DFT results

We ran PET-OMAD-S (machine-learned potential) on As substituting for Si in alpha-MoSi2 in I4/mmm (1 in 18) and found that its substitutional energy is 0.9 eV.

We ran DFT-LDA on As replacing Se (site 1 of 3) in Cd$_{2}$SSe in No. 156 (1 in 9) (remark: doubtful: it includes the strain energy of another functional's geometry) and found that its substitutional energy is 1.9 eV.

When Hf replacing Sn in PtSe$_{6}$Sn$_{2}$ in No. 164 (1 in 8) is calculated with PET-OMat-S+D3(BJ) (machine-learned potential), the substitutional energy is -2.4 eV.

When Br replacing S (site 2 of 3) in Ga$_{8}$S$_{3}$Se$_{5}$ in No. 1 (1 in 6) is calculated with DFT-LDA (remark: doubtful: it includes the strain energy of another functional's geometry), the substitutional energy is 1.1 eV.

We ran DFT-LDA on Si replacing P (next to 3 Ga and 1 In) in CuPt-type GaInP$_{2}$ (under +1.5% of biaxial strain in the (0001) plane ({111} on the underlying cubic axes), 1 in 14) (remark: doubtful: it includes the strain energy of another functional's geometry) and found that its substitutional energy is 1.5 eV.

When Sn replacing Sb (next to 1 Al and 3 Ga) in Al$_{2}$Ga$_{2}$InSb$_{5}$ in No. 160 (1 in 20) is calculated with SevenNet-l3i5+D3(BJ) (machine-learned potential), the substitutional energy is 0.2 eV.

We ran PBE+D3 on Ge replacing Al (site 1 of 2) in Al$_{4}$Li$_{9}$ in No. 2 (1 in 8) (remark: doubtful: it includes the strain energy of another functional's geometry) and found that its substitutional energy is -0.7 eV.

When Cl replacing N (next to 4 Hf and 2 Zr) in HfN$_{2}$Zr in No. 51 (1 in 16) is calculated with DFT-LDA (remark: doubtful: it includes the strain energy of another functional's geometry), the substitutional energy is 4.3 eV.

When Sb replacing As (next to 2 Al and 2 Ga) in AlAs$_{3}$Ga$_{2}$ in No. 3 (1 in 12) is calculated with PET-OMAD-S (machine-learned potential), the substitutional energy is 0.7 eV.

When Bi substituting for Ge (next to 3 Si and 1 Sn) in SnSi2CGe2 in P3m1 (1 in 8) is calculated with DFT-LDA, the substitutional energy is 1.8 eV.

We ran vdW-DF-cx on Ta replacing vanadium (site 2 of 2) in CrO$_{8}$V$_{3}$ in No. 65 (1 in 6) (remark: doubtful: it includes the strain energy of another functional's geometry) and found that its substitutional energy is -1.6 eV.

When Cl replacing S in Ga$_{2}$SSe in No. 187 (1 in 8) is calculated with rev-vdW-DF2, the substitutional energy is 0.9 eV.

We ran SevenNet-l3i5 (machine-learned potential) on Cd replacing Li in KLiTe in No. 129 (under +1.5% of biaxial strain in the (001) plane, 1 in 8) and found that its substitutional energy is 1.0 eV.

We ran DFT-LDA on Al replacing Si (site 3 of 3) in C$_{2}$PbSi in No. 156 (1 in 12) (remark: doubtful: it includes the strain energy of another functional's geometry) and found that its substitutional energy is 0.0 eV.

We ran PET-OMat-S (machine-learned potential) on Si replacing As (next to 1 Al and 3 Ga) in CuPt-ordered AlAs$_{2}$Ga (1 in 14) and found that its substitutional energy is 1.3 eV.

We ran PBE+D3(BJ) on Bi substituting for Te (site 3 of 5) in W2Mo2Se3Te5 in Pm (1 in 10) and found that its substitutional energy is 1.0 eV.

We ran GGA-PBE on Sb replacing Ge in GeSi in No. 44 (1 in 16) and found that its substitutional energy is 0.8 eV.

We ran SevenNet-l3i5 (machine-learned potential) on Ge replacing B in chalcopyrite BCuS$_{2}$ (1 in 8) and found that its substitutional energy is 0.5 eV.

We ran PBE+D3(BJ) on Ge replacing Ga in Al$_{2}$Ga in No. 164 (1 in 9) (remark: doubtful: it includes the strain energy of another functional's geometry) and found that its substitutional energy is 0.1 eV.

We ran PET-OMat-S (machine-learned potential) on Ti replacing vanadium in BS$_{4}$V in No. 82 (1 in 5) (remark: doubtful: it relaxed to a cell whose proportions differ from the given one's by over 8%) and found that its substitutional energy is -0.3 eV.

We ran GGA-PBE on Sb replacing Sn in C$_{2}$Ge$_{2}$Si$_{3}$Sn in No. 156 (1 in 4) (remark: doubtful: it includes the strain energy of another functional's geometry) and found that its substitutional energy is 1.3 eV.

When Nb replacing vanadium in N$_{2}$VW in No. 44 (1 in 8) is calculated with r²SCAN, the substitutional energy is 0.5 eV.

When P substituting for As in RuSbAs in Pmn21 (under -1% of biaxial strain in the (010) plane (on the ordered crystal's own axes), 1 in 8) is calculated with GGA-PBE, the substitutional energy is -0.2 eV.

We ran GGA-PBEsol on Pb replacing Sb in chalcostibite CuS$_{2}$Sb in No. 62 (1 in 8) (remark: doubtful: it includes the strain energy of another functional's geometry) and found that its substitutional energy is -0.1 eV.

When Sc replacing Sr (site 2 of 2) in Ca$_{2}$O$_{5}$Sr$_{3}$ in No. 12 (1 in 9) is calculated with AM05 (remark: doubtful: it includes the strain energy of another functional's geometry), the substitutional energy is 0.0 eV.

When O replacing N (next to 4 In and 2 Sc) in InN$_{3}$Sc$_{2}$ in No. 139 (1 in 15) is calculated with SevenNet-0 (machine-learned potential), the substitutional energy is -2.4 eV.

When Cl replacing Se (site 2 of 2) in In$_{4}$SSe$_{2}$Te in No. 156 (1 in 8) is calculated with PET-OMat-S+D3(BJ) (machine-learned potential), the substitutional energy is -0.3 eV.

We ran PET-OMat-S (machine-learned potential) on Al replacing Sn in AgNaSn in No. 194 (1 in 12) and found that its substitutional energy is 0.5 eV.

When Al replacing Ge in GeNi$_{4}$Si$_{3}$ in No. 146 (1 in 4) is calculated with PET-OMAD-S (machine-learned potential), the substitutional energy is -1.3 eV.

We ran RPBE on Sb replacing Se in a sheet of PtS$_{4}$Se$_{2}$Sn$_{2}$ (1 in 6) (remark: doubtful: it includes the strain energy of another functional's geometry) and found that its substitutional energy is 1.2 eV.

When Ti replacing Nb in MoNbS$_{4}$ in No. 187 (1 in 4) is calculated with PBE+D3(BJ), the substitutional energy is -0.1 eV.

When Mo replacing Nb in C$_{2}$NbSiTa$_{2}$ in No. 107 (1 in 5) is calculated with PET-MAD-S 1.6 (machine-learned potential), the substitutional energy is 1.0 eV.